GeO6Si2 (space group C2, monoclinic), +2.25% biaxial strain in the (001) plane
functional: PBEsol
mean atomic volume: 14 Å³/atom

BiCo3InS2 (space group R-3m, rhombohedral)
functional: MACE-MPA-0 (machine-learned potential)
ΔHf: -0.3 eV atom⁻¹